Calculated properties

- gas-phase EI fragmentation pathway TeO₂F₂ + e⁻ → TeO₂F + F⁺ + 2e⁻: B2GP-PLYP-D3(BJ)//ωB97X-D3(BJ) (remark: not checked against measurements) thermochemical threshold at 0 K 20.82 eV
- the gas-phase dissociative ionization e⁻ + As2H4 → AsH2AsH + H⁺ + 2 e⁻, parent molecule: diarsane: PBE0-D3(BJ)//ωB97X-D3(BJ) thermochemical threshold at 0 K 16.59 eV
- gas-phase dissociative ionization e⁻ + SnCl4(thf) → SnCl3(thf)⁺ + Cl + 2 e⁻, thf: tetrahydrofuran: ωB97M-V//ωB97X-D3(BJ) (remark: not checked against measurements) thermochemical threshold at 0 K 10.20 eV
- gas-phase ion-pair formation e⁻ + BHEt2 → BEt2⁺ + H⁻ + e⁻: ωB97M-V//ωB97X-D3(BJ) (remark: not checked against measurements) thermochemical threshold at 0 K 9.43 eV
- the gas-phase dissociative electron attachment e⁻ + SiMe2(iPr) → SiMe2⁻ + iPr: CCSD(T)//ωB97X-D3(BJ) (remark: not checked against measurements) thermochemical threshold at 0 K 1.92 eV
- H-atom loss on electron ionization of gaseous Ta(O)H₂ (products: Ta(O)H⁺ + H + 2 e⁻): ωB97M-V//ωB97X-D3(BJ) (remark: not checked against measurements; a ground state's spin is unsure) thermochemical threshold at 0 K 11.06 eV
- the gas-phase dissociative ionization e⁻ + Cu(OAc)2 → Cu(OAc) + OAc⁺ (rearranged) + 2 e⁻: ωB97M-V//ωB97X-D3(BJ) (remark: not checked against measurements) thermochemical threshold at 0 K 11.22 eV
- gas-phase dissociative ionization e⁻ + BHMeCl → BMeCl⁺ + H + 2 e⁻: CCSD(T)//ωB97X-D3(BJ) (remark: not checked against measurements) thermochemical threshold at 0 K 11.12 eV
- gas-phase dissociative electron attachment e⁻ + InMe2(OSiMe3) → InMe(OSiMe3) + CH3⁻: B2GP-PLYP-D3(BJ)//ωB97X-D3(BJ) (remark: not checked against measurements) thermochemical threshold at 0 K 2.61 eV
- gas-phase ion-pair formation e⁻ + SiMe2I → SiMeI⁺ + CH3⁻ + e⁻: PBE0-D3(BJ)//ωB97X-D3(BJ) (remark: not checked against measurements) thermochemical threshold at 0 K 10.73 eV
- gas-phase dissociative electron attachment e⁻ + MoCpMe(CO) → MoMe(CO) + Cp⁻: PBE0-D3(BJ)//ωB97X-D3(BJ) (remark: not checked against measurements; a ground state's spin is unsure) thermochemical threshold at 0 K 2.10 eV
- gas-phase ion-pair formation e⁻ + SiH(NMe2)3 → Si(NMe2)3⁺ + H⁻ + e⁻: ωB97M-V//ωB97X-D3(BJ) (remark: not checked against measurements) thermochemical threshold at 0 K 8.07 eV